Calculated properties

The (010) surface of Ga3AlAs2P2 [Cm] (9.8 Å film) was studied in r2SCAN, where its average distance from each atom to its closest neighbor equals 2.366 Å, its film thickness (nucleus to nucleus) equals 8.415 Å and its smallest interatomic separation equals 2.313 Å. The (010) surface of InSb [Pmmn] (6.1 Å film) was studied in PBE, where its average distance from each atom to its closest neighbor equals 2.978 Å, its film thickness (nucleus to nucleus) equals 3.808 Å and its smallest interatomic separation equals 2.978 Å. Within r2SCAN, the (11-20) surface plane of Sn2Si3C2Ge3 [#160] (film 3.7 angstroms in thickness) is found to have an average distance from each atom to its closest neighbor of 2.094 Å, a film thickness (nucleus to nucleus) of 2.881 Å and a smallest interatomic separation of 1.778 Å. The (100) surface of MnFeGe2 [P21] (13.9 Å film) was studied in PBEsol, where its average distance from each atom to its closest neighbor equals 2.381 Å, its film thickness (nucleus to nucleus) equals 12.67 Å and its smallest interatomic separation equals 2.342 Å. The (010) surface plane of ordered Hf0.5Ti0.5Si2 [#38] (film 7.2 angstroms in thickness) was studied in PBE, where its average distance from each atom to its closest neighbor equals 2.496 Å, its film thickness (nucleus to nucleus) equals 6.030 Å and its smallest interatomic separation equals 2.369 Å. Within PBEsol, the (11-20) surface plane of GdZnSi [#187] (film 8.2 angstroms in thickness) is found to have an average distance from each atom to its closest neighbor of 2.581 Å, a film thickness (nucleus to nucleus) of 6.347 Å and a smallest interatomic separation of 2.352 Å. The (11-20) surface of wurtzite GaP [P63mc] (5.7 Å film) was studied in PBEsol, where its average distance from each atom to its closest neighbor equals 2.327 Å, its film thickness (nucleus to nucleus) equals 4.215 Å and its smallest interatomic separation equals 2.300 Å. Within PBE, the (110) surface plane of TiSnSe4 [#74] (film 5.3 angstroms in thickness) is found to have an average distance from each atom to its closest neighbor of 2.512 Å, a film thickness (nucleus to nucleus) of 3.675 Å and a smallest interatomic separation of 2.411 Å.